DFT results

Calculations on gaseous In(SiH3)⁻ (doublet, anion of: (silyl)indium) with ωB97X-D3(BJ) yield a r(In-Si) of 2.699 angstrom. With ωB97X-D3(BJ), we obtain for gaseous In(SiH3)2 (name: bis(silyl)indium) an indium–silicon distance (centre to ligand) of 2.570 angstrom and a Si–In–Si valence angle of 125 deg.